Crystal, Symmetry, System, Method, Result
cubic NbFeCaPbO6, #216, -, AM05+U, largest local magnetic moment (spin contribution) 4.283 Bohr magnetons
HfZrN2Br2, -, sheet, PBEsol, ionization energy 6.07 eV